Simulation summary

## Ba6PtIn2 (P21/c)
r2SCAN meta-GGA results
field gradient Vzz (In): -5.89 ×10²¹ V/m²
field gradient's asymmetry (In): 0.12
quadrupole coupling size (In): 110 MHz
highest NQR line (In): 18.3 MHz